[r2SCAN] Mn₇GeN₂ (space group No. 123): computed band-gap energy = 0.0 eV
[r2SCAN+rVV10] Ti₃Se₄ (space group No. 12): D_calc = 5.50 g/cm^3, ΔE vs. competing phases = -16 meV per atom, energy of cohesion = 5.02 eV per atom, electronic DOS g(E_F) = 0.44 per eV per atom
[r2SCAN] PbAu3O6 (space group R-3): D_calc = 8.97 g/cm^3, ΔE vs. competing phases = 179 meV per atom, energy of cohesion = 3.29 eV per atom, electronic DOS g(E_F) = 0.23 per eV per atom
[r2SCAN+rVV10] CdAlSbTe (space group No. 160), neutral V_Al defect, in the aluminum-rich limit: defect formation energy = 3.3 eV
[r2SCAN] Hf₃NbMn₈ (space group No. 156): D_calc = 9.47 g/cm^3, ΔE vs. competing phases = -1 meV per atom, energy of cohesion = 4.44 eV per atom, electronic DOS g(E_F) = 0.52 per eV per atom
[r2SCAN] half-Heusler TiRhSb: bulk modulus = 155 GPa
[r2SCAN] Ti₃Cu₄Al₂ (space group No. 164), (0001) surface: E_surf = 2.0 J m-2
[r2SCAN+U] Ca8InCr7F40 (space group P-1) (remark: the magnetic order is undecided): net spin moment = 0.1 μB per atom